1. (100) ZrRuP surface (space group Pnma, No. 62), terminated by Zr over Ru: r2SCAN surface formation energy 2.37 J m-2
2. (21-30) Pr4NS3Cl3 surface (space group P63mc, No. 186), terminated by Cl (out of SCl) over SCl (out of PrNSCl), half a plane of Pr, half a plane of Pr, SCl, half a plane of Pr, PrN (out of PrNSCl), S (out of SCl) and SCl: r2SCAN surface formation energy 0.38 J m-2